{"formula": "φ-AgIn2", "case": "aluminum substituting for indium (Al_In), site fraction 1/16", "xc": "DFT-LDA", "remark": "doubtful: it includes the strain energy of another functional's geometry", "substitutional energy [eV]": 0.22}
{"formula": "TiSe", "sg": "Pnma", "case": "(110) surface plane, 4.5 Å slab", "xc": "DFT-LDA", "work function φ [eV]": 4.20}
{"formula": "NdSF", "sg": "P4/nmm", "case": "(100) surface plane, 9.7 Å slab", "xc": "r2SCAN meta-GGA", "largest single-site spin moment (m_max) [μ_B]": 3.004}
{"formula": "H6Cu3NiO6Cl2", "sg": "R-3m", "xc": "DFT (PBEsol)", "electronic DOS in a window of about ±0.4 eV centered on the Fermi energy [states/eV per atom]": 0.296, "spin polarization near EF [%]": 19.77, "largest single-site spin moment (m_max) [μ_B]": 1.360}
{"formula": "Hf2TiS4Se2", "sg": "C2/m", "case": "sheet, 2 layers", "xc": "DFT-LDA", "ionization potential [eV]": 5.84}
{"formula": "SnGeSeS", "sg": "Pc", "xc": "HSE06 hybrid DFT", "remark": "doubtful: it includes the strain energy of another functional's geometry", "formation energy referenced to the P21/c phases of SnGeS2 and SnGeSe2 [meV/atom]": 5.568}
{"formula": "LiBa3Ta2O9", "sg": "P-3m1", "case": "niobium substituting for tantalum (Nb_Ta), site fraction 1/6", "xc": "r2SCAN meta-GGA", "electronic DOS in a window of about ±0.4 eV centered on the Fermi energy [states/eV per atom]": 0.638}
{"formula": "Ti2NbPd8", "sg": "C2/m", "case": "(001) surface, 12.0 Å film", "xc": "mBEEF", "electronic DOS in a window of about ±0.2 eV centered on the Fermi energy [states/eV per atom]": 0.557}
{"formula": "AlS", "sg": "C2/m", "xc": "rev-vdW-DF2", "E_f [eV per atom]": -0.98}
{"formula": "HfZr3Ti4N4", "sg": "Pm", "case": "neutral Zr interstitial, 24-atom cell", "xc": "vdW-DF3-opt2", "remark": "doubtful: the average over energy may be far from the value at the Fermi level itself, and can even change the other way", "electronic DOS in a window of about ±0.4 eV centered on the Fermi energy [states/eV per atom]": 0.543}
{"formula": "Ba2SrSi3O9", "sg": "R-3m", "xc": "PBEsol+D3", "orientationally averaged effective hole mass (harmonic average) [mₑ]": 1.711}
{"formula": "Sr2Ir4InGe3", "sg": "P-4m2", "case": "neutral antisite germanium on the iridium sublattice (Ge_Ir) (site 1 of 3), 30-atom cell, μi = μi(pure element)", "xc": "r2SCAN meta-GGA", "formation energy E_f [eV]": 1.85}
{"formula": "NbRhPtPd", "sg": "I-4m2", "case": "neutral Rh-on-Nb antisite, 32-atom cell, from the pure elements", "xc": "DFT (PBEsol)", "formation energy E_f [eV]": 2.13}
{"formula": "Mg12FePd11In4", "sg": "C2/m", "xc": "r2SCAN meta-GGA", "lattice constant a [Å]": 15.54, "unit cell dimension b [Å]": 8.951, "lattice parameter c [Å]": 8.869}
{"formula": "Y4Ru2Ag", "case": "slab cut parallel to the (0001) plane, film thickness ~8 Å, plane indexed on the ordered lattice", "xc": "DFT-LDA", "electronic DOS in a window of about ±0.2 eV centered on the Fermi energy [states/eV per atom]": 0.570}
{"formula": "Sr2Ca", "sg": "I4/mmm", "case": "(110) surface plane, 8.7 Å slab", "xc": "r²SCAN+D4", "electronic DOS in a window of about ±0.2 eV centered on the Fermi energy [states/eV per atom]": 1.207}
{"formula": "Pb2SSe", "sg": "Pmn21", "case": "(100) surface, 4.3 Å film", "xc": "PBE0@PBE", "electron affinity (EA) [eV]": 2.68}
{"formula": "LaAg5", "sg": "P6/mmm", "case": "copper substituting for silver (Cu_Ag) (6-fold site), site fraction 1/30", "xc": "r2SCAN meta-GGA", "substitutional energy [eV]": 0.24}
{"formula": "SnSi2Se6", "sg": "C2/c", "xc": "DFT (PBEsol)", "volume per atom [A^3/atom]": 26.8}
{"formula": "In6AlGa3P10", "sg": "Pm", "xc": "PBE0-1/3", "theoretical E_gap [eV]": 2.76}
{"formula": "PtNiCu2", "sg": "I4/mmm", "case": "neutral antisite nickel on the copper sublattice (Ni_Cu), 32-atom supercell", "xc": "r2SCAN meta-GGA", "remark": "doubtful", "M_tot per cell [μ_B]": 2.108}
{"formula": "Ta2TiNb12", "sg": "I4/m", "xc": "DFT (PBEsol)", "compression modulus [GPa]": 182}
{"formula": "Sr4BiTe2Br", "sg": "I4/mmm", "xc": "MACE-MPA-0+D3(BJ) (machine-learned potential)", "E_f [eV per atom]": -1.64}
{"formula": "Pb2Sn2SeTe3", "sg": "R-3m", "case": "(10-10) surface, 6.4 Å film", "xc": "HSE12", "theoretical direct band gap [eV]": 0.647}